| crystal | symmetry | system | method | remark | result |
|---|---|---|---|---|---|
| AcPb3 | R-3m | - | r2SCAN | with spin-orbit coupling | energy above competing phases 53 meV/atom |
| Zr3Ni2CuSn3(10-11) slab | P3m1 | no spin | r2SCAN | - | surface energy 1.74 J/m² |
| In4Se2S | Pnnm | - | HSE06 | - | calculated least direct gap 0.64 eV |
| LuRh2In(110) slab | Fm-3m | - | r2SCAN | - | work function 4.08 eV |